- SSe4Zn5 [R3m]: AMSET (on r²SCAN's bands) electron mobility (μ_e) of the cell's absorber 411.0 cm²/(V s), hole mobility in the cell 51.3 cm²/(V s)
- CaMgP2Sr [Cmc21]: AMSET (on r²SCAN's bands) electron mobility (μ_e) of the cell's absorber 62.3 cm²/(V s), hole mobility in the cell 38.4 cm²/(V s)